{"formula": "trigonal HfZrTaSe6", "sg": "P312, no. 149", "case": "two-dimensional structure, 2-layer slab", "xc": "rev-vdW-DF2", "density of states within about 0.2 eV of the Fermi level [states/eV per atom]": 0.382}
{"formula": "L12 Zr3Al", "xc": "DFT-PBE", "density of states within about 0.2 eV of the Fermi level [states/eV per atom]": 0.726, "mean Fermi velocity [10⁵ m/s]": 3.191}
{"formula": "monoclinic TiSn2Se6", "sg": "C2/m, no. 12", "xc": "DFT-r2SCAN", "density of states within about 0.2 eV of the Fermi level [states/eV per atom]": 0.179}
{"formula": "Fe2B", "sg": "I4/mcm", "case": "(101) surface, 4.8 Å film", "xc": "DFT-PBEsol", "density of states within about 0.2 eV of the Fermi level [states/eV per atom]": 0.830, "spin polarisation near the Fermi level [%]": -46.91, "largest spin moment on one atom [μB]": 2.388}
{"formula": "CuAuSn", "sg": "I4/mmm", "xc": "DFT (LDA)", "density of states within about 0.2 eV of the Fermi level [states/eV per atom]": 0.313}
{"formula": "TiMo2", "sg": "Fmmm", "case": "(010) surface, 11.4 Å film", "xc": "DFT (LDA)", "density of states within about 0.2 eV of the Fermi level [states/eV per atom]": 1.082}
{"formula": "monoclinic TaW3Ag(010) slab", "sg": "Cm, no. 8", "case": "thickness t = 4.6 Å", "xc": "DFT-PBE", "density of states within about 0.2 eV of the Fermi level [states/eV per atom]": 1.049}
{"formula": "orthorhombic PtNiSi2", "sg": "Pmn2_1, no. 31", "xc": "rVV10", "density of states within about 0.2 eV of the Fermi level [states/eV per atom]": 0.292}